Within r²SCAN with HSE06 band edges, La on Sr's site in Sr2Sn (Pnma) (site 4c at 0.15 0.25 0.57) is found to have a (1+/0) charge transition level above the VBM of 0.58 eV and a (1+/0) charge transition level below the CBM of 0.01 eV.